Simulation summary

compound, space group, method, result
tetragonal AgLa2Rh2, "P4/mbm, No. 127", DFT (r2SCAN), average net Bader charge per La atom 1.38 e; average net Bader charge per Rh atom -1.11 e; average net Bader charge per Ag atom -0.55 e
orthorhombic AuCaCuSr, "Amm2, No. 38", DFT (r2SCAN), average net Bader charge per Sr atom 1.31 e; average net Bader charge per Ca atom 1.34 e; average net Bader charge per Cu atom -1.01 e; average net Bader charge per Au atom -1.63 e
orthorhombic Al10Ir2La, "Cmcm, No. 63", DFT (r2SCAN), average net Bader charge per La atom 1.27 e; average net Bader charge per Ir atom -5.37 e; average net Bader charge per Al atom 0.95 e
Ba2PdIrO6, I4/m, DFT (r2SCAN), average net Bader charge per Ba atom 1.61 e; average net Bader charge per Pd atom 0.99 e; average net Bader charge per Ir atom 2.19 e; average net Bader charge per O atom -1.07 e